Calculated properties

hydrogen interstitial (H_i) in amorphous Ga$_{2}$O$_{3}$, model 6 (180 atoms/cell) by r²SCAN + transition-state theory (remark: a learned potential made the glass; the activation energy is too high, to judge by measurements) → activation energy for defect diffusion (charge +1, 100–400 °C) 1.59 eV, log10 of the diffusion prefactor in cm²/s (charge +1, 100 to 400 °C) -1.8
O vacancy in low-density a-InGaZnO$_{4}$ (density 5.53 g/cm³), model 2 (168 atoms/cell) by DD-PBE0 + transition-state theory with r²SCAN prefactors (remark: a learned potential made the glass; not checked against measurements) → activation energy for defect diffusion (charge +2, 100–400 °C) 1.59 eV, log10 of the diffusion prefactor in cm²/s (charge +2, 100 to 400 °C) -1.4
V_O defect in amorphous In-Ga-Zn oxide, In/Ga/Zn = 5/1/3, model 3 (168 atoms/cell) by HSE06 (relaxed in HSE06) + transition-state theory with r²SCAN prefactors (remark: a learned potential made the glass; not checked against measurements) → activation energy for defect diffusion (charge +2, 100–400 °C) 1.59 eV, log10 of the diffusion prefactor in cm²/s (charge +2, 100 to 400 °C) -0.3
vacant O site in amorphous In$_{2}$O$_{3}$, model 3 (180 atoms/cell) by HISS + transition-state theory with r²SCAN prefactors (remark: a learned potential made the glass; not checked against measurements) → activation energy for defect diffusion (charge +2, 100–400 °C) 1.39 eV, log10 of the diffusion prefactor in cm²/s (charge +2, 100 to 400 °C) -1.2
an O vacancy in amorphous In-Ga-Zn oxide (In:Ga:Zn = 3:1:1), 168-atom sample no. 6 by HSE06 (relaxed in HSE06) + transition-state theory with r²SCAN prefactors (remark: a learned potential made the glass; not checked against measurements) → activation energy for defect diffusion (charge +2, 100–400 °C) 1.82 eV, log10 of the diffusion prefactor in cm²/s (charge +2, 100 to 400 °C) 1.0
interstitial H in amorphous In-Ga-Zn oxide (In:Ga:Zn = 4:2:3), 168-atom sample no. 4 by HSE06 + transition-state theory with r²SCAN prefactors (remark: a learned potential made the glass; the activation energy is too high, to judge by measurements) → activation energy for defect diffusion (charge +1, 100–400 °C) 1.64 eV, log10 of the diffusion prefactor in cm²/s (charge +1, 100 to 400 °C) -0.4
an O vacancy in amorphous Ga-Zn oxide (Ga:Zn = 2:1), mean over samples by r²SCAN + transition-state theory (remark: a learned potential made the glass; not checked against measurements) → activation energy for defect diffusion (charge +2, 100–400 °C) 1.50 eV
interstitial H in amorphous In-Zn oxide (In:Zn = 5:1), 174-atom sample no. 5 by HSE06 (relaxed in HSE06) + transition-state theory with r²SCAN prefactors (remark: a learned potential made the glass; the activation energy is too high, to judge by measurements) → activation energy for defect diffusion (charge +1, 100–400 °C) 1.33 eV, log10 of the diffusion prefactor in cm²/s (charge +1, 100 to 400 °C) -0.4